DFT results

formula & symmetry & case & method & remark & top zone-centre optical mode [cm^-1] \\
\hline
LiInCl₄ & R3̄m & at 4 GPa & PET-OMAD-S (machine-learned potential) & without LO-TO splitting & 360 \\
Cd2SeTe & R3m & +2% biaxial strain in the (0001) plane & revPBE+D3(BJ) & without LO-TO splitting & 178 \\
Sr₃HfSn₂O₉ & P4/mmm & - & MACE-MPA-0 (machine-learned potential) & without LO-TO splitting & 746 \\
InAlAsSb & R3m & -1.5% uniaxial strain along [0001] & PBE & without LO-TO splitting & 336 \\
InGaS₂ & R3m & - & PBE+D3 & without LO-TO splitting & 326 \\
In₃AlO₆ & R3 & - & PBEsol & without LO-TO splitting & 627 \\
CaH₂O₂ & - & two-dimensional crystal, -3% biaxial strain in its plane & PET-OMat-S (machine-learned potential) & without LO-TO splitting & 3817 \\
Pb₂GaVO₆ & Pmm2 & - & SevenNet-l3i5 (machine-learned potential) & without LO-TO splitting & 876 \\
Hf₃NbO₈ & P4̄m2 & - & SevenNet-0 (machine-learned potential) & without LO-TO splitting & 614 \\
Hf₅CN₄ & R3̄m & - & PET-OMAD-S (machine-learned potential) & without LO-TO splitting & 632 \\
cubic antiperovskite Ba₃NAs & - & +0.5% uniaxial strain along [111] & PET-OMat-S (machine-learned potential) & without LO-TO splitting & 116 \\
BaFCl & P4/nmm & on the lattice of SrFCl & PBEsol & without LO-TO splitting & 346 \\
Ni3Pd & P-6m2 & - & EAM (force field) & without LO-TO splitting & 287 \\
H4PF & P63mc & - & PBE & without LO-TO splitting & 2179 \\
Fe₆GeAs & R3̄m & - & PET-OMat-S (machine-learned potential) & without LO-TO splitting & 264 \\
PbSiP₂ & P3m1 & at 2 GPa & CHGNet 0.3.0+D3(BJ) (machine-learned potential) & doubtful: it relaxed to a cell whose proportions differ from the given one's by over 8%; without LO-TO splitting & 435 \\